Computed values

At the r2SCAN+U level, monoclinic Ba2YMoO6 (P2_1/c, monoclinic) shows a net magnetic moment of 0.10 μB per atom.

At the DFT-r2SCAN level, monoclinic Sr5Sn4 (C2/m, monoclinic) shows a sunlight absorbed by an opaque piece of 57 %, a daylight through a 10 nm film of 27 %, a width of hyperbolic range of 0.00 eV and a mean interband ε2 from 800 to 2500 nm of 9.0.

According to r2SCAN+rVV10, monoclinic TaOBrCl2 (C2/m, monoclinic) has a mean electron effective mass of 1.90 electron masses.

At the DFT-r2SCAN level, orthorhombic La12MgGe5 (Immm, orthorhombic) shows a plasma frequency of 1.49 eV, a rms Fermi velocity of 1.77 ×10⁵ m/s, a resistivity times mean free path of 42.8 ×10⁻¹⁶ Ω m², a lowest plasma frequency of 1.27 eV, a highest plasma frequency of 1.68 eV and a resistivity times mean free path along best axis of 35.5 ×10⁻¹⁶ Ω m².

According to r2SCAN+U, tetragonal CrAmO4 (I4_1/amd, tetragonal) has a nearest neighbours (Cr–O) of 1.70 Å and a nearest neighbours (Am–O) of 2.35 Å.

At the DFT-r2SCAN level, tetragonal LaNiPdGa2 (P4/nmm, tetragonal) shows a resistivity times mean free path along worst axis of 27.4 ×10⁻¹⁶ Ω m².

According to DFT-r2SCAN, cubic CoTeSe (P2_13, cubic) has a magnetisation of 0.20 T and a spin polarisation at Fermi level of 94 %.

At the r2SCAN+rVV10 level, La6FeCl11 (C2/m) shows an electron density of states mass of 12 m_e, an effective density of conduction states at 300 K of 1.1e+21 per cm³, a distance to the next conduction band of its spin of 0.71 eV, a hole mass of 18 m_e, a hole density of states mass of 9.9 m_e and an effective density of valence states at 300 K of 7.9e+20 per cm³.

At the DFT-r2SCAN level, the 121Sb Mössbauer spectrum of orthorhombic Pt3Sn2Sb (Cmcm, orthorhombic) shows an isomer shift against InSb (Sb) of 0.20 mm/s.

According to r2SCAN shifted to the HSE06 gap, monoclinic ScSe2 (C2/m, monoclinic) has a refractive index at long wavelengths of 2.86, an electronic permittivity of 8.17, a refractive index at 589 nm of 3.56, a birefringence at long wavelengths of 0.415, a birefringence at 589 nm of 0.784 and an onset of direct absorption at 1 per μm of 2.01 eV.

According to r2SCAN+U+rVV10, triclinic Ni(H3PO4)2(H2PO4)2 (P-1, triclinic) has an electrons per atom (filled shells, Ni 3d) of 8.2, a band centre from the valence band top (filled shells, Ni 3d) of -1.78 eV, an electrons per atom (filled shells, H 1s) of 0.4, a band centre from the valence band top (filled shells, H 1s) of -7.63 eV, an electrons per atom (filled shells, P 3p) of 1.1 and a band centre from the valence band top (filled shells, P 3p) of -5.67 eV.

At the DFT-r2SCAN level, tetragonal ZrAuSn2 (P4/mmm, tetragonal) shows a volume of 21.2 Å³ per atom.

According to DFT-r2SCAN, hexagonal LaY2In6 (P6/mmm, hexagonal) has a field gradient Vzz (La) of -3.82 ×10²¹ V/m², a field gradient's asymmetry (La) of 0.00, a quadrupole coupling size (La) of 19.0 MHz, a highest NQR line (La) of 4.07 MHz, a field gradient Vzz (Y) of -4.70 ×10²¹ V/m² and a field gradient's asymmetry (Y) of 0.00.

At the DFT-r2SCAN level, tetragonal ZrPdAs2 (P4/nmm, tetragonal) shows a formation energy of -0.80 eV per atom.

According to DFT-r2SCAN, hexagonal Ta4VS8 (P6_3/mmc, hexagonal) has a field gradient Vzz (V) of 2.04 ×10²¹ V/m², a field gradient's asymmetry (V) of 0.00, a quadrupole coupling size (V) of 2.57 MHz and a highest NQR line (V) of 0.551 MHz.

According to DFT-r2SCAN, orthorhombic MoFeSi (Pnma, orthorhombic) has an electrons per atom (filled shells, Mo 4d) of 5.5, a band centre from the Fermi level (filled shells, Mo 4d) of -3.01 eV, an electrons per atom (filled shells, Fe 3d) of 6.8, a band centre from the Fermi level (filled shells, Fe 3d) of -3.02 eV, an electrons per atom (filled shells, Si 3p) of 2.9 and a band centre from the Fermi level (filled shells, Si 3p) of -4.52 eV.

According to DFT-r2SCAN, MgCoRu2C (P4/mmm) has a field gradient Vzz (Mg) of -0.78 ×10²¹ V/m², a field gradient's asymmetry (Mg) of 0.00, a quadrupole coupling size (Mg) of 3.74 MHz, a highest NQR line (Mg) of 1.12 MHz, a field gradient Vzz (Co) of -2.09 ×10²¹ V/m² and a field gradient's asymmetry (Co) of 0.00.

According to DFT-r2SCAN, tetragonal Mn2Ni9Ga (P4/mmm, tetragonal) has a shear modulus of 95.3 GPa, a Young's modulus of 245 GPa, a Poisson ratio of 0.29, a density of 8.80 g/cm³, a hydrostatic bulk modulus of 192 GPa and a universal anisotropy index of 1.1.

At the DFT-r2SCAN level, beta-Zn3(PO4)2 (P21/c) shows an electron mass (along b) of 0.41 m_e, an electron mass (at 15° from [101]) of 0.43 m_e and an electron mass (at 12° from [10−1]) of 0.45 m_e.

At the r2SCAN + spin-orbit coupling level, monoclinic (C2H6OS)(CHBr3) (Cc, monoclinic) shows a r2SCAN gap with the coupling of 3.36 eV.

At the DFT-r2SCAN level, orthorhombic Pr3SbO7 (Cmcm, orthorhombic) shows an elastic constant (C11) of 271 GPa, an elastic constant (C12) of 99.1 GPa, an elastic constant (C13) of 124 GPa, an elastic constant (C22) of 194 GPa, an elastic constant (C23) of 54.8 GPa and an elastic constant (C33) of 255 GPa.

At the DFT-r2SCAN level, tetragonal Ca2AuGe (P4/mmm, tetragonal) shows a states at Fermi level with spin-orbit coupling of 0.35 per eV per atom.

At the DFT-r2SCAN level, rhombohedral Sr2CuO2I (R-3m, rhombohedral) shows a mean electron effective mass of 1.10 electron masses.

According to DFT-r2SCAN, orthorhombic MgIn4Ga (Pmmm, orthorhombic) has a states at the Fermi level per eV per atom of its element (In 5s) of 0.11, a states at the Fermi level per eV per atom of its element (In 5p) of 0.32, a states at the Fermi level per eV per atom of its element (Ga 4s) of 0.12 and a states at the Fermi level per eV per atom of its element (Ga 4p) of 0.24.

According to r2SCAN+rVV10, triclinic C7H8N2O2 (P-1, triclinic) has a mean Bader charge (C) of 0.43 e, a mean Bader charge (H) of 0.14 e, a mean Bader charge (O) of -1.20 e and a mean Bader charge (N) of -0.84 e.

According to DFT-r2SCAN, orthorhombic La2Cu2Sn3 (Cmcm, orthorhombic) has an electrons per atom (filled shells, La 5d) of 2.3, a band centre from the Fermi level (filled shells, La 5d) of -2.38 eV, an electrons per atom (filled shells, La 4f) of 0.2, a band centre from the Fermi level (filled shells, La 4f) of -1.77 eV, an electrons per atom (filled shells, Cu 3d) of 9.8 and a band centre from the Fermi level (filled shells, Cu 3d) of -3.15 eV.

According to DFT-HSE06, orthorhombic SrY2Te4 (Cmcm, orthorhombic) has a calculated least direct gap of 1.57 eV, a calculated band gap with spin-orbit coupling of 0.83 eV and a calculated least direct gap with spin-orbit coupling of 1.41 eV.

At the r2SCAN+rVV10 level, triclinic C9H10Br3NO (P-1, triclinic) shows a shear modulus of 8.5 GPa, a Young's modulus of 21.1 GPa, a Poisson ratio of 0.24, a density of 2.48 g/cm³, a hydrostatic bulk modulus of 13.5 GPa and a universal anisotropy index of 0.70.

At the DFT-r2SCAN level, tetragonal Y2MgCo2 (P4/mbm, tetragonal) shows a mean Bader basin volume (Y) of 17.4 Å³, a mean Bader basin volume (Mg) of 13.7 Å³ and a mean Bader basin volume (Co) of 28.2 Å³.

According to r2SCAN+rVV10, orthorhombic LaZnInTe3 (Cmcm, orthorhombic) has a nearest neighbours (Zn–Te) of 2.66 Å, a nearest neighbours (La–Te) of 3.20 Å and a nearest neighbours (In–Te) of 3.42 Å.

According to r2SCAN+rVV10, tetragonal Ba2Pd4InBi3 (P-4m2, tetragonal) has an electrons per atom (filled shells, In 5p) of 2.1, an electrons per atom (filled shells, Bi 6s) of 1.7, a band centre from the Fermi level (filled shells, Bi 6s) of -11.16 eV, an electrons per atom (filled shells, Bi 6p) of 3.7 and a band centre from the Fermi level (filled shells, Bi 6p) of -2.87 eV.

According to DFT-r2SCAN, orthorhombic AgCu4F7 (Imm2, orthorhombic) has a nearest neighbours (Cu–F) of 1.87 Å and a nearest neighbours (Ag–F) of 2.56 Å.